HoNiBi in F-43m, #216 by r²SCAN shifted to the HSE06 gap (remark: 4f levels left out) → refractive index at long wavelengths 4.23, electronic permittivity 17.9, refractive index at 589 nm 4.85, onset of direct absorption at 1 per μm 1.11 eV, computed onset above band gap 0.82 eV, onset of direct absorption at 10 per μm 1.39 eV